{"compound": "a-In–Ga–Zn–O with cation ratio In:Ga:Zn = 1:1:4", "system": "Ga atom (bonded to 4 O at 1.79 to 1.86 Å), non-defective cell, melt-quench realization 5", "method": "HSE06 on r2SCAN geometries", "remark": "such values missed their lab check; a learned potential made the glass", "⁷¹Ga QCC (C_Q) [MHz]": -15.3}
{"compound": "a-In–Ga–Zn–O with cation ratio In:Ga:Zn = 1:4:1", "system": "Ga atom (bonded to 5 O; to 6 O without the defect; 2.21 Å from the defect) at an O vacancy holding two H (charge +2; as one H on metal and a hydroxyl; the missing O was bonded to 1 In, 1 Ga and 2 Zn; nearest metals Zn at 1.9 Å, Zn at 2.0 Å, Ga at 2.2 Å, In at 2.4 Å and Ga at 3.5 Å)", "method": "HSE06 on r2SCAN geometries", "remark": "such values missed their lab check; a learned potential made the glass; the structure isn't a minimum in HSE06", "⁷¹Ga QCC (C_Q) [MHz]": 8.5}